crystal & symmetry & case & method & theoretical gap between the highest occupied and lowest unoccupied levels [eV] \\
\hline
MgCd$_2$SSe$_2$ & Imm2 & Bi substitutional on Se, 1 out of 10 & DFT (LDA) & 0.023 \\
ordered Sn$_{0.25}$Si$_{0.25}$Ge$_{0.5}$ & Pmm2 & neutral vacant Ge site (site 3 of 6), 32-atom supercell & DFT (LDA) & 0.000 \\
barium silver gold oxide (Ba$_4$AgAuO$_6$) & Cmcm & P substitutional on O (site 3 of 3), 1 out of 12 & DFT (PBEsol) & 0.000 \\
ordered Sn$_{0.5}$Ge$_{0.0625}$Si$_{0.4375}$ & P-4 & - & DFT (PBEsol) & 0.035 \\